First-principles data

Q: What does DFT-PBEsol give for ordered NiGe0.5Si0.5 (Pmm2, No. 25) (uniaxially strained by +0.8% along [001]) (remark: doubtful)?
A: The elastic strain energy is 0.545 meV per atom.

Task: estimate the PET-OMat-S (machine-learned potential) result for KLaTi2O6 (I-42m, No. 121) (under biaxial strain of -0.8% in the (001) plane).
Answer: elastic strain energy 1.475 meV per atom and avg. in-plane stress (+ = tension) -2.456 GPa

Task: estimate the Stillinger-Weber (force field) result for CdHgZnTe3 (P3m1, No. 156) (ε = +1.6% along [11-20], all other strain components zero).
Answer: elastic strain energy 1.941 meV per atom and σ (uniaxial, tension positive) 1.201 GPa

Task: estimate the rigid-ion Morse (force field) result for ordered Zr0.5Ti0.5O2 (Pmma, No. 51) (uniaxially strained by +0.75% along [010]).
Answer: elastic strain energy 0.832 meV per atom and σ (uniaxial, tension positive) 2.720 GPa

Q: What does GFN1-xTB (tight binding) give for GeSi5N8 (Pm) (-1.5% uniaxial strain along [010])?
A: The elastic strain energy is 2.596 meV per atom and the σ (uniaxial, tension positive) is -4.819 GPa.

Q: What does DFT (LDA) give for ordered ZrBr1.5Cl2.5 (P1, No. 1) (under biaxial strain of -1% in the (001) plane)?
A: The elastic strain energy is 0.588 meV per atom and the avg. in-plane stress (+ = tension) is -0.365 GPa.

Q: What does DFT-PBE give for Pt2Ni2GeSi3 (Pm, No. 6) (under biaxial strain of -0.8% in the (100) plane) (remark: doubtful)?
A: The elastic strain energy is 1.483 meV per atom.

Task: estimate the DFT-r2SCAN result for Rb2FBr (P4/mbm, No. 127) (uniaxially strained by -0.5% along [100]).
Answer: elastic strain energy 0.064 meV per atom and σ (uniaxial, tension positive) -0.136 GPa

Q: What does r²SCAN+rVV10 give for aluminum oxychloride (Pmmn, No. 59) (uniaxially strained by -2% along [100])?
A: The elastic strain energy is 4.062 meV per atom and the σ (uniaxial, tension positive) is -4.339 GPa.

Q: What does PBE+D3(BJ) give for InGa3Te2Se2 (P3m1, No. 156) (under biaxial strain of -3% in the (0001) plane)?
A: The elastic strain energy is 14.28 meV per atom and the avg. in-plane stress (+ = tension) is -2.825 GPa.

Task: estimate the PET-MAD-S 1.6+D3(BJ) (machine-learned potential) result for beta-bismuth monoiodide (C2/m, No. 12) (+3.6% equibiaxial strain in (100), other strain components zero).
Answer: elastic strain energy 10.20 meV per atom and avg. in-plane stress (+ = tension) 1.024 GPa

Task: estimate the GFN1-xTB (tight binding) result for Ga2PAs (Pm) (+2.4% biaxial strain in the (010) plane, other dimensions held).
Answer: elastic strain energy 11.65 meV per atom and avg. in-plane stress (+ = tension) 3.199 GPa

Task: estimate the MEAM (force field) result for Co2Pd (P-3m1, No. 164) (under biaxial strain of +1.5% in the (0001) plane).
Answer: elastic strain energy 5.636 meV per atom and avg. in-plane stress (+ = tension) 4.653 GPa

Task: estimate the MACE-MPA-0 (machine-learned potential) result for VPt2Si3 (Pmc21, No. 26) (+3% equibiaxial strain in (001), other strain components zero).
Answer: elastic strain energy 28.79 meV per atom and avg. in-plane stress (+ = tension) 9.656 GPa

Q: What does PET-OMat-S (machine-learned potential) give for YSc6N7 (R-3m) (-1.5% biaxial strain in the (0001) plane, other dimensions held)?
A: The elastic strain energy is 8.266 meV per atom and the avg. in-plane stress (+ = tension) is -7.594 GPa.

Task: estimate the PET-OMat-S (machine-learned potential) result for β-Si3N4 (P63/m) (-0.75% uniaxial strain along [0001]).
Answer: elastic strain energy 0.865 meV per atom and σ (uniaxial, tension positive) -3.542 GPa

Q: What does MACE-MPA-0 (machine-learned potential) give for W2MoSi6 (C222, No. 21) (uniaxially strained by +1.5% along [100])?
A: The elastic strain energy is 4.113 meV per atom and the σ (uniaxial, tension positive) is 6.413 GPa.

Task: estimate the Stillinger-Weber (force field) result for Cd4SeSTe2 (Pm, No. 6) (under biaxial strain of +1.2% in the (001) plane).
Answer: elastic strain energy 2.425 meV per atom and avg. in-plane stress (+ = tension) 1.078 GPa

Q: What does MACE-MPA-0 (machine-learned potential) give for GaAlO3 (Pmn21, No. 31) (under biaxial strain of +1% in the (001) plane)?
A: The elastic strain energy is 1.577 meV per atom and the avg. in-plane stress (+ = tension) is 1.726 GPa.

Task: estimate the PET-MAD-S 1.6 (machine-learned potential) result for AlSc2N3 (Immm) (+1% uniaxial strain along [001], other dimensions held).
Answer: elastic strain energy 1.541 meV per atom and σ (uniaxial, tension positive) 4.678 GPa

Q: What does PET-OMat-S (machine-learned potential) give for NbMoPt6 (P-6m2, No. 187) (ε = +2% along [0001], all other strain components zero)?
A: The elastic strain energy is 7.431 meV per atom and the σ (uniaxial, tension positive) is 7.253 GPa.

Q: What does DFT-r2SCAN give for high quartz (silica) (uniaxially strained by +1.5% along [1-100])?
A: The elastic strain energy is 1.278 meV per atom and the σ (uniaxial, tension positive) is 2.064 GPa.

Task: estimate the MACE-MPA-0 (machine-learned potential) result for layered α-lithium aluminate (+1.5% equibiaxial strain in (0001), other strain components zero).
Answer: elastic strain energy 5.886 meV per atom and avg. in-plane stress (+ = tension) 7.283 GPa

Task: estimate the DFT-r2SCAN result for Nb3MoSe8 (Pmm2, No. 25) (under biaxial strain of -1.5% in the (010) plane) (remark: doubtful: it includes the strain energy of another functional's geometry).
Answer: elastic strain energy 13.84 meV per atom

Q: What does MACE-MPA-0 (machine-learned potential) give for Ta6O (C2/m, No. 12) (under biaxial strain of -3% in the (001) plane)?
A: The elastic strain energy is 35.92 meV per atom and the avg. in-plane stress (+ = tension) is -12.19 GPa.

Task: estimate the DFT-PBE result for Hf3SnO8 (Pmm2, No. 25) (uniaxially strained by -2% along [100]).
Answer: elastic strain energy 2.800 meV per atom and σ (uniaxial, tension positive) -3.813 GPa

Q: What does DFT-PBEsol give for pyrochlore ytterbium titanate (under biaxial strain of +3% in the (001) plane) (remark: 4f levels left out)?
A: The elastic strain energy is 23.86 meV per atom and the avg. in-plane stress (+ = tension) is 11.28 GPa.

Task: estimate the EAM (force field) result for Fe7PtPd6 (P4/mmm) (+0.75% biaxial strain in the (001) plane).
Answer: elastic strain energy 0.554 meV per atom and avg. in-plane stress (+ = tension) 0.862 GPa

Q: What does EAM (force field) give for AlCu (P-6m2, No. 187) (uniaxially strained by +1% along [1-100])?
A: The elastic strain energy is 0.503 meV per atom and the σ (uniaxial, tension positive) is 1.213 GPa.

Q: What does DFT-PBE give for delafossite PdCoO2 (uniaxially strained by +2.4% along [11-20])?
A: The elastic strain energy is 3.943 meV per atom and the σ (uniaxial, tension positive) is 5.276 GPa.

Task: estimate the DFT (LDA) result for SnS2 (I-42d) (-4.5% biaxial strain in the (100) plane).
Answer: elastic strain energy 17.97 meV per atom and avg. in-plane stress (+ = tension) -2.651 GPa

Q: What does PET-OMat-S (machine-learned potential) give for ordered Hf0.25Ti0.75Si (Pm, No. 6) (uniaxially strained by -4.5% along [100])?
A: The elastic strain energy is 28.56 meV per atom and the σ (uniaxial, tension positive) is -13.15 GPa.